Within HSE06, an As vacancy near the interface of Al2O3 on an As-terminated GaAs(001) surface (3.6 Å into the GaAs from interface 1, the upper As-terminated (001) face of GaAs against Al2O3, at a site bonded to 4 Ga) (remark: one site in one model; includes a wider rearrangement of the stack; the defect moves or rebonds away from this site; not converged with the cell's size; this method missed its lab check; includes rebonding) is found to have a ΔQ between the relaxed geometries of charge states +1 and -1 of 15.0 amu^½ Å.
Within r2SCAN, C on O's site in α-Al2O3 in R-3c (net spin 2 μB at charge 0 and 1 μB at charge -1) is found to have a mass-weighted atomic displacement between the relaxed 0 and -1 charge states of 1.47 amu^½ Å and a largest single-atom relaxation between charge states 0 and -1 of 0.11 angstrom.
Within HSE06, interstitial O near the interface of SiO2 on 4H-SiC(1-100) (1.8 Å into the 4H-SiC from interface 2, bonded to 1 C + 1 Si at charge +2, bonded to 3 Si at charge -2) (remark: one site in one model; one charge is only metastable; includes a wider rearrangement of the stack; the defect moves or rebonds away from this site; this method missed its lab check; includes rebonding) is found to have a ΔQ between the relaxed geometries of charge states +2 and 0 of 9.2 amu^½ Å.
A silicon-on-carbon antisite defect complexed with an interstitial hydrogen atom in 4H-SiC in P63mc (on the quasi-cubic site of C, net spin 1 μB at charge 0 and 0 μB at charge -1, in a metastable form at charge 0) was studied in r2SCAN (remark: one charge is never the lowest (negative U)), where its mass-weighted atomic displacement between the relaxed 0 and -1 charge states equals 0.75 amu^½ Å and its largest single-atom relaxation between charge states 0 and -1 equals 0.08 angstrom.
Within HSE06, Cr on Mg's site in MgO in Fm-3m (net spin 3 μB at charge +1 and 4 μB at charge 0) is found to have a mass-weighted atomic displacement between the relaxed +1 and 0 charge states of 1.62 amu^½ Å and a largest single-atom relaxation between charge states +1 and 0 of 0.23 angstrom.
Calcium at the tin position in rutile SnO2 (net spin 1 μB at charge -1 and 0 μB at charge -2) was studied in HISS, where its mass-weighted atomic displacement between the relaxed -1 and -2 charge states equals 3.21 amu^½ Å and its largest single-atom relaxation between charge states -1 and -2 equals 0.17 angstrom.
a near-interface H_i at the GaN(1-100)/SiO2 interface (2.9 Å into the amorphous SiO2 from interface 2, bonded to 1 O at charge +1, bonded to 2 Ga at charge -1) was studied in HSE06 (remark: one site in one model; one charge is only metastable; its depth differs with its charge; this method missed its lab check; includes rebonding), where its ΔQ between the relaxed geometries of charge states +1 and -1 equals 6.6 amu^½ Å.
Within HSE06, a substitutional aluminum impurity complexed with a substitutional gallium impurity in c-Si (net spin 1 μB at charge -1 and 0 μB at charge -2) (remark: the pair isn't bound at some charges) is found to have a mass-weighted atomic displacement between the relaxed -1 and -2 charge states of 1.63 amu^½ Å and a largest single-atom relaxation between charge states -1 and -2 of 0.13 angstrom.
Within DD-r2SCAN, phosphorus at the oxygen position in zincite (ZnO) (net spin 0 μB at charge +7 and 1 μB at charge +6) (remark: it has rearranged away from the named sites; the same atoms are lower as another defect; an unsure charge correction) is found to have a mass-weighted atomic displacement between the relaxed +7 and +6 charge states of 9.99 amu^½ Å and a largest single-atom relaxation between charge states +7 and +6 of 0.80 angstrom.
H_i near the HfO2/InP(001) interface with In termination (4.3 Å into the amorphous HfO2 from interface 1, the upper cation-terminated (001) face of InP against HfO2, bonded to 1 O at charge +1, bonded to 3 Hf at charge -1) was studied in HSE06 (remark: one site in one model; one charge is only metastable; includes a wider rearrangement of the stack; its depth differs with its charge; this method missed its lab check; includes rebonding), where its ΔQ between the relaxed geometries of charge states +1 and -1 equals 19.4 amu^½ Å.
Within HISS, an interstitial tantalum atom in beta-Si3N4 (net spin 1 μB at charge 0 and 0 μB at charge -1, in a metastable form at charge -1) (remark: one charge is never the lowest (negative U)) is found to have a mass-weighted atomic displacement between the relaxed 0 and -1 charge states of 0.72 amu^½ Å and a largest single-atom relaxation between charge states 0 and -1 of 0.05 angstrom.
Within HSE06, an O vacancy near the interface of HfO2/SiO2 on Si(001) (model 2) (1.6 Å into the amorphous SiO2 from interface 3, the second interface of SiO2 with HfO2, at a site bonded to 1 Hf + 2 Si) (remark: one site in one model; one charge is only metastable; the defect moves or rebonds away from this site; not converged with the cell's size; this method missed its lab check; includes rebonding) is found to have a ΔQ between the relaxed geometries of charge states +2 and 0 of 22.2 amu^½ Å.
H interstitial near the m-HfO2(001)/a-SiO2 interface (0.2 Å into the amorphous SiO2 from interface 2, bonded to 1 O at charge +2, bonded to 1 Hf + 1 Si at charge -1) was studied in HSE06 (remark: one site in one model; this method missed its lab check; includes rebonding), where its ΔQ between the relaxed geometries of charge states +1 and -1 equals 11.8 amu^½ Å.
Within HSE06, N on O's site in ZrSiO4 in I41/amd (net spin 2 μB at charge +3 and 1 μB at charge +2, in a metastable form at charge +2) (remark: one charge is never the lowest (negative U); the same atoms are lower as another defect) is found to have a mass-weighted atomic displacement between the relaxed +3 and +2 charge states of 3.36 amu^½ Å and a largest single-atom relaxation between charge states +3 and +2 of 0.52 angstrom.
Within r2SCAN, Cr on Al's site in zinc-blende AlAs in F-43m (net spin 2 μB at charge +1 and 3 μB at charge 0) (remark: may be a broken-symmetry spin state) is found to have a mass-weighted atomic displacement between the relaxed +1 and 0 charge states of 2.36 amu^½ Å and a largest single-atom relaxation between charge states +1 and 0 of 0.13 angstrom.
Within HISS, the titanium vacancy in rutile TiO2 (net spin 1 μB at charge -3 and 0 μB at charge -4) (remark: one charge is never the lowest (negative U); depends on the cell's size) is found to have a mass-weighted atomic displacement between the relaxed -3 and -4 charge states of 2.89 amu^½ Å and a largest single-atom relaxation between charge states -3 and -4 of 0.26 angstrom.
P on Si's site next to Sn on Si's site in alpha-quartz SiO2 in P3221 (net spin 1 μB at charge 0 and 0 μB at charge -1, in a metastable form at charge -1) was studied in HISS, where its mass-weighted atomic displacement between the relaxed 0 and -1 charge states equals 4.68 amu^½ Å and its largest single-atom relaxation between charge states 0 and -1 equals 0.54 angstrom.
Within HISS, iron at the gallium position complexed with indium at the gallium position in wurtzite GaN in P63mc (net spin 5 μB at charge 0 and 4 μB at charge -1, in a metastable form at charge -1) is found to have a mass-weighted atomic displacement between the relaxed 0 and -1 charge states of 0.96 amu^½ Å and a largest single-atom relaxation between charge states 0 and -1 of 0.09 angstrom.
Cobalt at the lanthanum position in hexagonal La2O3 in P-3m1 (net spin 4 μB at charge 0 and 3 μB at charge -1) was studied in HSE06, where its mass-weighted atomic displacement between the relaxed 0 and -1 charge states equals 2.47 amu^½ Å and its largest single-atom relaxation between charge states 0 and -1 equals 0.16 angstrom.
O vacancy close to the Si(001)/Si2N2O interface (0.3 Å into the amorphous Si2N2O from interface 1, at a site bonded to 2 Si) was studied in HSE06 (remark: one site in one model; includes a wider rearrangement of the stack; not converged with the cell's size; this method missed its lab check; includes rebonding), where its ΔQ between the relaxed geometries of charge states +2 and 0 equals 6.8 amu^½ Å.
Within HSE06, substitutional nitrogen (N_O) near the interface in an amorphous HfO2-on-In3GaZn2O8 stack, both layers amorphous (0.5 Å into the amorphous HfO2 from interface 1, at a site bonded to 2 Hf + 1 In + 1 Zn) (remark: one site in one model; a metastable level; includes a wider rearrangement of the stack; not converged with the cell's size; this method missed its lab check; includes rebonding) is found to have a ΔQ between the relaxed geometries of charge states +3 and +2 of 23.9 amu^½ Å.
Nickel at the yttrium position in cubic Y2O3 in Ia-3 (on the Y site with 6 O neighbours at a mean 2.28 Å, net spin 2 μB at charge -1 and 1 μB at charge -2, in a metastable form at charge -1) was studied in DD-r2SCAN, where its mass-weighted atomic displacement between the relaxed -1 and -2 charge states equals 7.83 amu^½ Å and its largest single-atom relaxation between charge states -1 and -2 equals 0.95 angstrom.
Within r2SCAN, a vacancy of O in alpha-quartz GeO2 in P3121 (net spin 1 μB at charge +1 and 0 μB at charge 0, in a metastable form at charge +1) (remark: one charge is never the lowest (negative U)) is found to have a mass-weighted atomic displacement between the relaxed +1 and 0 charge states of 4.21 amu^½ Å and a largest single-atom relaxation between charge states +1 and 0 of 0.30 angstrom.
Silver at the zirconium position in monoclinic ZrO2 (net spin 1 μB at charge -2 and 0 μB at charge -3) was studied in HISS, where its mass-weighted atomic displacement between the relaxed -2 and -3 charge states equals 4.63 amu^½ Å and its largest single-atom relaxation between charge states -2 and -3 equals 0.41 angstrom.